First-principles data

Compound & Symmetry & Case & Functional & Remark & Result \\
\hline
orthorhombic BaSrCrO$_{3}$ & No. 44 & - & GGA-PBEsol & not the ground state & total magnetic moment per atom 0.49 μ_B/atom \\
monoclinic AgCuAl$_{2}$ & No. 8 & - & SevenNet-0 (machine-learned potential) & - & Hill shear modulus 17.99 GPa; Young's modulus (Voigt–Reuss–Hill average) 51.19 GPa; VRH Poisson's ratio 0.423; polycrystalline longitudinal sound velocity 4.671 km s⁻¹; S-wave velocity of the polycrystalline material 1.709 km s⁻¹; Debye temperature derived from elastic moduli 233.3 K \\
tetragonal NbNi$_{9}$Zn$_{2}$ & No. 123 & - & GGA-PBEsol & - & largest on-site spin moment 0.398 μ_B \\
orthorhombic CrCTe & No. 31 & +2% biaxial strain parallel to (010), zero out-of-plane strain & GGA-PBE & - & mean nearest-neighbour (NN) spacing 2.118 angstrom; shortest center-to-vertex distance in the C coordination polyhedron 2.081 angstrom; longest C–neighbour distance in the first coordination sphere 2.190 angstrom \\
orthorhombic ordered Hf$_{0.25}$Zr$_{0.25}$Ti$_{0.5}$Se$_{2}$ & No. 25 & biaxially strained by +1% in the (001) plane & GFN1-xTB (tight binding) & - & atomic volume 24.2 Å³ per atom \\
monoclinic YSc$_{6}$InN$_{8}$ & No. 12 & +2.4% [001] uniaxial strain & HSEsol & - & calculated energy gap 1.35 eV \\
monoclinic ordered Hf$_{0.25}$Ti$_{0.75}$O$_{2}$ & No. 10 & biaxially strained by -0.5% in the (100) plane & DFT-LDA & - & a 4.632 angstrom; b-axis length 2.984 angstrom; c 9.166 angstrom; theoretical density 5.899 g cm⁻³; mean nearest-neighbour (NN) spacing 1.952 angstrom; shortest center-to-vertex distance in the O coordination polyhedron 1.943 angstrom \\
cubic MgMn$_{3}$Cr$_{4}$O$_{12}$ & No. 204 & - & r²SCAN & - & largest on-site spin moment 3.840 μ_B \\
monoclinic ordered SnS$_{1.25}$Se$_{0.75}$ & No. 8 & ordered Cm structure with 50% unlike-atom pairs & DFT-LDA & - & atomic volume 22.7 Å³ per atom \\
Ba3ZnP2S & P4/mmm & - & PBE+D3(BJ) & without LO-TO splitting & highest phonon wavenumber at q = 0 (without LO–TO splitting) 406 cm-1 \\
Cu3Au-type Pd$_{3}$Sn & - & -0.5% [111] uniaxial strain & HSE & - & calculated energy gap 0.00 eV \\
2H-AuAlO2 & P63/mmc & - & HSE06@PBE & - & calculated energy gap 1.57 eV \\
orthorhombic ordered WGe$_{0.6}$Si$_{1.4}$ & No. 42 & - & GGA-PBE & - & a 4.618 angstrom; b-axis length 23.09 angstrom; c 7.990 angstrom; theoretical density 10.40 g cm⁻³; mean nearest-neighbour (NN) spacing 2.620 angstrom; shortest center-to-vertex distance in the Ge coordination polyhedron 2.617 angstrom \\
SiGe & Cm & -1.2% uniaxial strain along [010] & GGA-PBEsol & - & strain-induced change in total energy 1.441 meV/atom; σ (uniaxial, tension positive) -1.764 GPa \\
tetragonal ordered Ge$_{0.5}$Si$_{0.5}$O$_{2}$ & No. 113 & biaxially strained by +2% in the (001) plane & rigid-ion Morse (force field) & - & atomic volume 9.1 Å³ per atom \\
trigonal ordered W$_{0.5}$Mo$_{0.5}$SeTe & No. 156 & at 1.5 GPa & GLLB-SC & - & calculated smallest valence-to-conduction band gap at the same k-point 1.465 eV \\